Calculated properties

Ti4RhPd (space group Cmmm) was studied in DFT-r2SCAN, where its plasma frequency equals 4.01 eV, its square root of the mean-square Fermi velocity equals 3.93 ×10⁵ m/s, its figure of merit ρ_0λ equals 12.8 ×10⁻¹⁶ Ω m², its minimum unscreened plasma frequency equals 3.52 eV, its maximum plasma energy ħω_p equals 4.37 eV and its product of resistivity and electron mean free path along the most favourable axis equals 11.7 ×10⁻¹⁶ Ω m².

Within DFT-r2SCAN, Cu2CoGeSe4 (space group I-4, #82) is found to have a formation energy per atom of -0.33 eV per atom.

V4MoCr3 (space group Pmmm, #47) was studied in DFT-r2SCAN, where its N(E_F) equals 0.96 per eV per atom.

Within r2SCAN+U shifted to the HSE06 gap, CsFeScF6 (space group C2, #5) is found to have a refractive index at 589 nm approximately along c* of 1.45, a RI at 589 nm (along b) of 1.46 and a real part of the refractive index at 589 nm with the electric field 9° off the a axis of 1.46.

Within r2SCAN+rVV10, C9H14ClNO4S2 (space group P-1) is found to have a K/μ of 1.70, a longitudinal acoustic velocity of 3.74 km s⁻¹, a transverse wave speed c_T of 2.14 km s⁻¹, an average acoustic velocity of 2.38 km s⁻¹, a Debye temperature (Θ_D) of 334 K and a minimum lattice thermal conductivity of 0.99 W/(m K).

Within r2SCAN shifted to the HSE06 gap, CsPb2GaF8 (space group P-1) is found to have a direct absorption onset at α = 1 μm⁻¹ of 5.97 eV, a computed offset of the absorption onset above the band gap of 0.26 eV, a direct absorption onset at α = 10 μm⁻¹ of 6.44 eV, an α_direct at λ = 589 nm of 0.00 per μm and an ideal solar conversion efficiency of a 0.5 micron thick PV cell without phonon-assisted absorption of 0.0 %.

SrPdAuSi2 (space group I-4m2, #119) was studied in DFT-r2SCAN, where its (ρλ)_max (worst transport axis) equals 13.9 ×10⁻¹⁶ Ω m².

Within DFT-r2SCAN, CsTaMoO6 (space group Imma, #74) is found to have a mean atomic volume of 15.6 A^3/atom.

Within r2SCAN+rVV10, C16H38I2N4O2 (space group P-1, #2) is found to have an energy offset between the first and second valence bands of 0.15 eV.

C29H29NO8S2 (space group P1) was studied in r2SCAN+rVV10, where its m_e* equals 37.00 m0.

Within DFT-r2SCAN, Ta2FeAl3 (space group P63/mmc) is found to have a mean Bader basin volume V_Bader of Ta of 17.8 Å3, a mean Bader basin volume V_Bader of Fe of 21.4 Å3 and a mean Bader basin volume V_Bader of Al of 9.9 Å3.

Within r2SCAN+rVV10, lithium bicarbonate (LiHCO3) (space group P-1, #2) is found to have a formation energy per atom of -1.65 eV per atom.

Within r2SCAN+rVV10, Ca4Y3ScTe8 (space group R-3m, #166) is found to have a barycentre of the filled part of the Te 5p band referenced to the Fermi energy of -4.26 eV.

HfSnSe3 (space group Pnma, #62) was studied in r2SCAN + spin-orbit coupling, where its spin-orbit-induced spin splitting in the valence band equals 0.00 meV, its coefficient α of the SOC-induced valence-band spin splitting equals 0.00 eV Å, its conduction-band spin splitting equals 0.00 meV and its spin-splitting parameter α of the conduction band equals 0.00 eV Å.

Within DFT-r2SCAN, Y2ScZrAs4 (space group P2/m, #10) is found to have an elastic stiffness C11 of 176 GPa, an elastic stiffness C12 of 46.8 GPa, an elastic stiffness C13 of 62.2 GPa, an elastic stiffness C22 of 176 GPa, an elastic stiffness C23 of 62.1 GPa and an elastic stiffness C33 of 162 GPa.

SrPtZn (space group P-6m2, #187) was studied in DFT-r2SCAN, where its shortest Pt–Zn bond length equals 2.51 Å and its shortest Sr–Pt bond length equals 3.31 Å.

RbK2VO4 (space group I-42m, #121) was studied in DFT-r2SCAN, where its energy offset between the first and second valence bands equals 0.04 eV.

Within r2SCAN+U, BaY2NiO5 (space group Immm) is found to have an EFG tensor eigenvalue V_zz for Ni of -13.1 ×10²¹ V/m², a Ni quadrupolar asymmetry parameter η_Q of 0.04, a magnitude of C_Q(Ni) of 51.2 MHz and a maximum nickel nuclear quadrupole resonance (NQR) frequency of 25.6 MHz.

Sr2Pt4ZnAl3 (space group P-4m2, #115) was studied in DFT-r2SCAN, where its Sr 4d partial density of states at the Fermi level per eV per Sr atom equals 0.34, its Pt 5d partial density of states at the Fermi level per eV per Pt atom equals 0.25, its Zn 3d partial density of states at the Fermi level per eV per Zn atom equals 0.009 and its Al 3p partial density of states at the Fermi level per eV per Al atom equals 0.46.

Within DFT-r2SCAN, YAgZnAl (space group F-43m, #216) is found to have a color coordinate L* of 83, a CIE a* of 3, a CIELAB b* of 6 and a CIE 1976 a,b chroma of 7.

Within DFT-r2SCAN, LaMgNi4 (space group F-43m, #216) is found to have a magnetic moment of 0.12 μB per atom.

Within DFT-r2SCAN, Ba2In3Ga4Sn (space group P-4m2, #115) is found to have an electron occupation of the 5p subshell per barium atom of 5.9, a barycentre of the filled part of the Ba 5p band referenced to the Fermi energy of -14.18 eV, an electron occupation of the 5s subshell per indium atom of 1.1, a barycentre of the filled part of the In 5s band referenced to the Fermi energy of -5.89 eV, an electron occupation of the 5p subshell per indium atom of 2.2 and a barycentre of the filled part of the In 5p band referenced to the Fermi energy of -3.24 eV.

CaAl2Si6O16·5H2O (space group P2_1, #4) was studied in DFT-HSE06, where its computed direct band gap equals 7.12 eV and its computed band-gap energy (incl. SOC) equals 7.09 eV.

LaRhPdAl2 (space group P4/nmm, #129) was studied in DFT-r2SCAN, where its reflectance (λ = 450 nm) equals 47 %, its reflectance (λ = 550 nm) equals 57 %, its reflectance (λ = 633 nm) equals 57 % and its reflectance (λ = 650 nm) equals 57 %.

Within r2SCAN+rVV10, C8H18Cl2N2O2Zn (space group P-1) is found to have a bulk modulus K of 14 GPa.

SrGa2PaI8 (space group P2/m) was studied in r2SCAN+rVV10, where its electron occupation of the 5p subshell per iodine atom equals 5.3 and its band center ε_5p − E_VBM of occupied I states equals -2.56 eV.

Within r2SCAN+U, TaV2MoO6 (space group R3, #146) is found to have a hole effective mass m_h* in the (001) plane of 23 m0.

Within r2SCAN+U, MnCmGe2O7 (space group Cmme, #67) is found to have a m_e* along c of 3.8 m0, an electron effective mass along b of 12 m0 and an effective electron mass in the a direction of 17 m0.

Na3Ba2SrAs2P (space group Amm2) was studied in r2SCAN+rVV10, where its electron occupation of the 3p subshell per phosphorus atom equals 4.8 and its band center ε_3p − E_VBM of occupied P states equals -1.23 eV.

LiCdF3 (space group P6_322, #182) was studied in DFT-r2SCAN, where its energy above hull (E_hull) equals 42 meV/atom, its atomisation energy per atom equals 3.78 eV per atom and its theoretical density equals 4.90 g/cc.

Within DFT-r2SCAN, SrIrAl2 (space group R-3m, #166) is found to have a D(E_F) with spin-orbit interaction of 0.32 per eV per atom.

Zr2AuIn (space group I4/mmm, #139) was studied in DFT-r2SCAN, where its reflectance (λ = 450 nm) equals 43 %, its reflectance (λ = 550 nm) equals 42 %, its reflectance (λ = 633 nm) equals 44 % and its reflectance (λ = 650 nm) equals 46 %.